Calculations on (dimethylamino)trimethylsilane adsorbed on amorphous SiO₂ surface with a Si-CH₃ density of 4.1 nm⁻² (supercell area of 1.45 nm²) with r2SCAN+rVV10 (remark: one patch of a glass that a learned potential made; the slab may have a lower form) yield a shortest distance from the molecule's N to the surface's H of 2.47 angstrom and a q_Bader of the adsorbed molecule of 0.02 e.